Sc3V2Si3 (P63/mcm) by DFT (r2SCAN) => modulus of rigidity (G) 89 GPa, Young modulus 206 GPa